Simulation summary

crystal  system  method  remark  result
bare Ge(100) in the p(2×2) buckled-dimer reconstruction  C atom (in C2H5; bonded to 2 H and C, and to Ge of the surface) of reacted ZnEt2 (split into C2H5Zn (on Ge) and C2H5 (on Ge)), surface concentration Γ = 0.78 nm⁻²  HSE06 ΔSCF on r²SCAN+rVV10 geometries  its lab check passed, but had no case like this; other products may be lower  C 1s BE (vs. E_vac of the adsorbate-free surface, one-point calibration to experiment) 288.90 eV
gaseous (1,3-cyclohexadiene)(methylcyclopentadienyl)iridium (Ir(MeCp)(chd))  C atom (bonded to 2 H and 2 C; one of 2 alike), free molecule  RPBE ΔSCF on r²SCAN+rVV10 geometries  its lab check passed, but lacked some of these elements  C 1s CEBE (vs. vacuum, calibrated to one measured line) 289.80 eV; C 1s binding energy shift relative to C bonded to 4 H in gas-phase CH4 -1.04 eV
CH3-terminated amorphous SiO2 (4.1 Si-CH3 nm⁻²)  C atom (bonded to 3 H and Al; one of 2 alike) of intact adsorbed AlMe2(OiPr), surface concentration Γ = 0.69 nm⁻²  HSE06 ΔSCF on r²SCAN+rVV10 geometries  its lab check passed, but had no case like this; one small patch, and a learned potential made the glass  C 1s BE (vs. E_vac of the adsorbate-free surface, one-point calibration to experiment) 288.04 eV
(2×2)-O_hcp/Ru(0001) at θ_O = 0.25  C atom (bonded to 2 H, O and C) of intact adsorbed BuOH, surface concentration Γ = 0.99 nm⁻²  r²SCAN ΔSCF on r²SCAN+rVV10 geometries  its lab check passed, but had no case like this  Fermi-referenced C 1s XPS binding energy calibrated to a single measured peak 286.19 eV
gaseous tetrakis(tert-butoxo)zirconium (Zr(OtBu)4)  C atom (bonded to 3 H and C; one of 12 alike), free molecule  PBEsol ΔSCF on r²SCAN+rVV10 geometries  its lab check passed, but lacked some of these elements  C 1s CEBE (vs. vacuum, calibrated to one measured line) 290.04 eV; C 1s binding energy shift relative to C bonded to 4 H in gas-phase CH4 -0.80 eV
gaseous tris(dimethylamido)(isopropyl)tin (Sn(iPr)(NMe2)3)  C atom (bonded to 3 H and N; one of 6 alike), free molecule  PBEsol ΔSCF on r²SCAN+rVV10 geometries  -  C 1s CEBE (vs. vacuum, calibrated to one measured line) 290.77 eV; C 1s binding energy shift relative to C bonded to 4 H in gas-phase CH4 -0.07 eV
gaseous dicobalt octacarbonyl (Co2(CO)8)  C atom (bonded to O and 2 Co; one of 8 alike), free molecule  RPBE ΔSCF on r²SCAN+rVV10 geometries  -  C 1s CEBE (vs. vacuum, calibrated to one measured line) 293.03 eV; C 1s binding energy shift relative to C bonded to 4 H in gas-phase CH4 2.19 eV
bare NiSi(010), in the setting Pnma, whose b is the shortest axis  C atom (bonded to 3 H and C; one of 2 alike) of intact adsorbed acetylacetone (enol), coverage 0.89 per nm²  PBEsol ΔSCF on r²SCAN+rVV10 geometries  its lab check passed, but had no case like this; the thin slab distorts; the surface is metastable, as it has a lower form  Fermi-referenced C 1s XPS binding energy calibrated to a single measured peak 285.09 eV